Simulation summary

At the r2SCAN meta-GGA level, Ag2Pt3Ni (P-3m1, No. 164) shows a hyperbolic window width of 0.00 eV and a mean interband ε″ (800–2500 nm) of 34.
At the r2SCAN meta-GGA level, Pd2Pt3Ge2 (C2/m) shows a hyperbolic window width of 0.00 eV and a mean interband ε″ (800–2500 nm) of 30.
At the r2SCAN meta-GGA level, AuTa8 (I4/mmm, No. 139) shows a hyperbolic window width of 0.00 eV and a mean interband ε″ (800–2500 nm) of 55.
At the r2SCAN meta-GGA level, MgSc (P4/nmm, No. 129) shows a hyperbolic window width of 0.00 eV and a mean interband ε″ (800–2500 nm) of 36.